HfTiN (space group P3m1), O substituting for N, 1 in 9; r2SCAN; substitutional energy -1.61 eV
D024 TiPt₃, Zn atom occupying a Pt lattice site (Zn_Pt) (site 2 of 2), 1/24 substitution; PBEsol; substitutional energy 0.47 eV
ordered In₀.₂Ga₀.₈As₀.₈Sb₀.₂ (space group Imm2), Se atom occupying a Sb lattice site (Se_Sb), 1/5 substitution; HSE06 (remark: doubtful); substitutional energy 0.06 eV
ZnSiO₃ (space group Ibam), S atom occupying an O lattice site (S_O) (site 1 of 3), 1/24 substitution; PBEsol; substitutional energy 2.79 eV
Ti₂Nb₂CN₃ (space group P4mm), S atom occupying a N lattice site (S_N) (site 3 of 3), 1/12 substitution; LDA (remark: doubtful: it includes the strain energy of another functional's geometry); substitutional energy 3.78 eV
LaCuS₂ (space group P2₁/c), I atom occupying a S lattice site (I_S) (3-fold site), 1/16 substitution; PBEsol; substitutional energy 1.62 eV
Al5NAs3Sb (space group Cm), Te substituting for As (site 1 of 3), 1 in 18; LDA (remark: doubtful: it includes the strain energy of another functional's geometry); substitutional energy 0.56 eV
Ba₃ZrRu₂O₉ (space group P6₃/mmc), Cl atom occupying an O lattice site (Cl_O) (next to 2 Ru), 1/18 substitution; rMS-RPBEl (remark: doubtful: it includes the strain energy of another functional's geometry); substitutional energy 1.98 eV
Ti2Pd9Ge (space group P4/mmm), Li substituting for Pd (site 3 of 4), 1 in 36; r2SCAN; substitutional energy 0.49 eV
SrHf3N4 (space group P63/mmc), As substituting for N (6-fold site), 1 in 24; MS0 (remark: doubtful: it includes the strain energy of another functional's geometry); substitutional energy 4.20 eV
UReB3 (space group P63/mmc), Sc substituting for U, 1 in 12; rMS-RPBEl (remark: doubtful: it includes the strain energy of another functional's geometry); substitutional energy 0.19 eV
MoCS (space group Cmc21), P substituting for S, 1 in 12; OFR2 (remark: doubtful: it includes the strain energy of another functional's geometry); substitutional energy -0.34 eV
MoVSe₂Te₂ (space group P3m1), Ga atom occupying a Mo lattice site (Ga_Mo), 1/4 substitution; r2SCAN+rVV10 (remark: doubtful); substitutional energy 2.59 eV
Sr₃Ga₃Ge₂TaO₁₄ (space group P321), Sn atom occupying a Ga lattice site (Sn_Ga), 1/6 substitution; rMS-RPBEl (remark: doubtful: it includes the strain energy of another functional's geometry); substitutional energy 2.40 eV
YInO₃ (space group Pnma), Hg atom occupying an In lattice site (Hg_In), 1/8 substitution; LDA (remark: doubtful: it includes the strain energy of another functional's geometry); substitutional energy 4.57 eV
YNbN2 (space group P63/mmc), Ta substituting for Nb, 1 in 8; optB88-vdW (remark: doubtful: it includes the strain energy of another functional's geometry); substitutional energy 0.02 eV
ordered YTe₀.₅S₀.₅ (space group P6₃/mmc), N atom occupying a S lattice site (N_S), 1/8 substitution; MS-B86bl (remark: doubtful: it includes the strain energy of another functional's geometry); substitutional energy 1.39 eV
Ag₃VS₃Se (space group R3m), Pb atom occupying an Ag lattice site (Pb_Ag), 1/12 substitution; r2SCAN; substitutional energy -0.22 eV
CoAu₂Cu₃Sn₆ (space group P3m1), Zn atom occupying a Cu lattice site (Zn_Cu) (next to 1 Co, 1 Cu and 6 Sn), 1/9 substitution; SevenNet-0 (machine-learned potential); substitutional energy -0.18 eV
ZrS₃ (space group P2₁/m), Mn atom occupying a S lattice site (Mn_S) (site 1 of 3), 1/24 substitution; vdW-DF-C09 (remark: doubtful: it includes the strain energy of another functional's geometry); substitutional energy 1.26 eV
Si₇C₃ (space group Cm), Al atom occupying a Si lattice site (Al_Si) (site 4 of 7), 1/21 substitution; HSE06; substitutional energy -0.34 eV
Ta₃Mo₅ (space group I4mm), Ti atom occupying a Ta lattice site (Ti_Ta) (next to 8 Mo and 6 Ta), 1/12 substitution; PBEsol; substitutional energy 0.05 eV
In₈N₃As₅ (space group Pmm2), P atom occupying an As lattice site (P_As) (site 1 of 3), 1/10 substitution; r2SCAN; substitutional energy 0.06 eV
ordered In₀.₂₅Ga₀.₅Al₀.₂₅As (space group P4̄2m), Pb atom occupying an In lattice site (Pb_In), 1/4 substitution; revTPSS (remark: doubtful: it includes the strain energy of another functional's geometry); substitutional energy 1.53 eV